Computed values

At the r2SCAN level, a (10-10) slab of RhScAs (P-62m) (film thickness 17.0 Å) shows a workfunction of 3.51 eV.
According to optB88-vdW, a (010) slab of Al<sub>2</sub>GaAs<sub>3</sub> (Pmn2<sub>1</sub>) (film thickness 12.1 Å) has an electron affinity of 4.23 eV.